Computed values

compound, space group, system, method, remark, γ_surf [J/m2]
CuAl, No. 166, "(112̄0)-oriented surface, 7.0 Å thick layer", DFT-PBE, -, 1.07
aluminum nitride, No. 225, "(001)-oriented surface, 10.1 Å thick layer", DFT (LDA), doubtful: it includes the strain energy of another functional's geometry, 1.74
B2 cobalt aluminide, No. 221, "(110)-oriented surface, 12.0 Å thick layer", DFT-PBEsol, -, 2.40
Cd₃S₂Se, No. 164, "(112̄0)-oriented surface, 5.8 Å thick layer", DFT-PBEsol, -, 0.77
NiCoHfSi₂, No. 119, "(100)-oriented surface, 7.5 Å thick layer", WC, doubtful: it includes the strain energy of another functional's geometry, 2.50
TiS, P-6m2, "(11-20) surface, 8.2 Å film", DFT-PBE, -, 1.63
TiGeSi, No. 15, "(001)-oriented surface, 10.9 Å thick layer", DFT-PBE, -, 1.67
wurtzite mercury sulfide, -, "(101̄0)-oriented surface, 14.4 Å thick layer", Stillinger-Weber (force field), -, 0.57
gallium bismuthide, No. 129, "(100)-oriented surface, 7.0 Å thick layer", DFT-PBEsol, doubtful: it includes the strain energy of another functional's geometry, 0.56
hexagonal lanthanum oxide, No. 164, "(0001)-oriented surface, 6.2 Å thick layer", DFT (LDA), doubtful: it includes the strain energy of another functional's geometry, 0.99
ordered Hf₀.₅Ti₀.₅Si, No. 31, "(100)-oriented surface, 7.4 Å thick layer", DFT-r2SCAN, doubtful: it includes the strain energy of another functional's geometry, 1.99
cubic PtBaAs, -, "(001)-oriented surface, 10.1 Å thick layer", BLYP, doubtful: it includes the strain energy of another functional's geometry, 0.45